Task: estimate the HSE06 result for AgCuHgGeSe4 in Ama2 (+1.2% uniaxial strain along [100]).
Answer: density of states within about 0.4 eV of the Fermi energy 0.281 states/eV per atom

Task: estimate the SG4 result for Pd5AuSn3 in P63/mcm (at 2.5 GPa).
Answer: density of states within about 0.4 eV of the Fermi energy 0.341 states/eV per atom

Task: estimate the PBEsol result for Y4BSeS2 in P2/m.
Answer: density of states within about 0.4 eV of the Fermi energy 0.313 states/eV per atom and energy difference ΔE with respect to the Cmmm ordered configuration 41.75 meV per atom

Q: What does HISS give for Ti3TaCo4Cu4 in Pmm2?
A: The density of states within about 0.4 eV of the Fermi energy is 0.535 states/eV per atom.

Task: estimate the HSE03 result for Hf3Zr2MnGaSb2 in Amm2 (no spin).
Answer: density of states within about 0.4 eV of the Fermi energy 0.491 states/eV per atom and energy relative to the FM-initialized state 3313 meV per Mn atom

Q: What does r2SCAN give for Fe5PdNi6 in Cmmm (-4.5% uniaxial strain along [100], other dimensions held)?
A: The density of states within about 0.4 eV of the Fermi energy is 0.615 states/eV per atom, the degree of spin polarisation around EF is -55.97 % and the highest spin moment of any atom is 2.942 μB.

Q: What does rMS-RPBEl give for ordered Ge2.5Si2.5C2 in R3m (at 8 GPa)?
A: The density of states within about 0.4 eV of the Fermi energy is 0.181 states/eV per atom.

Task: estimate the r2SCAN result for LiAgCu4Ga2S8 in Amm2 (-2% biaxial strain in the (010) plane).
Answer: density of states within about 0.4 eV of the Fermi energy 0.623 states/eV per atom, energy difference ΔE with respect to the unstrained lattice 4.764 meV per atom and average in-plane stress (tensile positive) -2.064 GPa

Task: estimate the HSE06 result for Ta3Pb in I-42m (-1.5% biaxial strain in the (110) plane).
Answer: density of states within about 0.4 eV of the Fermi energy 0.429 states/eV per atom, energy difference ΔE with respect to the unstrained lattice 8.540 meV per atom and average in-plane stress (tensile positive) -4.598 GPa

Task: estimate the MS2 result for TaNiPt in C2/m (at 6 GPa) (remark: doubtful: the average over energy may be far from the value at the Fermi level itself, and can even change the other way).
Answer: density of states within about 0.4 eV of the Fermi energy 0.465 states/eV per atom

Q: What does HSE06+D3(BJ) give for C10H8Cl2AgI2N2 in P-1 (-3.6% biaxial strain in the (001) plane)?
A: The density of states within about 0.4 eV of the Fermi energy is 0.098 states/eV per atom, the energy difference ΔE with respect to the unstrained lattice is 3.196 meV per atom and the average in-plane stress (tensile positive) is -1.163 GPa.

Task: estimate the optB88-vdW result for PtNb2S6 in P-1 (P-1 order).
Answer: density of states within about 0.4 eV of the Fermi energy 0.400 states/eV per atom